Task: estimate the r2SCAN result for Ca₄Mg₄SiGe₃ [I4mm].
Answer: volume 23.5 Å³/atom

Q: What does BEEF-vdW give for a neutral Y-on-Sc antisite defect in YScRhPt [P4mm] (pure-element reservoirs, 32-atom supercell) (remark: doubtful: it includes the strain energy of another functional's geometry)?
A: The formation energy is 0.33 eV.

Task: estimate the HSE06 result for Y on a lattice site (12-fold site) in delta-chromium (1 out of 32).
Answer: density of states within about 0.4 eV of the Fermi level 0.578 states/eV per atom

Q: What does r2SCAN give for neptunium triiodide(0001) [P6₃/m] (6.8-Å-thick slab) (remark: not the ground state)?
A: The magnetic moment is 1.00 μB/atom.